the gas-phase protolysis SiF3CH3 + HF → SiF4 + CH4 | transition-state theory with Eckart tunneling on ωB97M-V//ωB97X-D3(BJ) (remark: this method missed its lab check on rates) | decadic logarithm of the fraction of reactive collisions in the infinite-pressure limit at 100 °C -24.5 | decadic logarithm of the fraction of reactive collisions in the infinite-pressure limit at 200 °C -20.3 | decadic logarithm of the fraction of reactive collisions in the infinite-pressure limit at 300 °C -17.5 | decadic logarithm of the fraction of reactive collisions in the infinite-pressure limit at 400 °C -15.5